First-principles data

| crystal | space group | system | functional | theoretical bandgap energy [eV] |
|---|---|---|---|---|
| Sr<sub>2</sub>AsI | R-3m | +3% uniaxial deformation along [1-100], cell otherwise fixed | GW (G0W0 from r2SCAN) | 2.73 |